Simulation summary

tetragonal (P42/nmc) Hf0.75Zr0.25O2 with Sr on 3.12% of the cation sites and compensating vacancies on 1.56% of the O sites, stress-free, one quasi-random Hf23Zr8SrO63 cell; HSE06 (remark: not checked against measurements; the tetragonal cell is distorted, and is tetragonal only on average); computed bandgap (counting any defect levels) 5.69 eV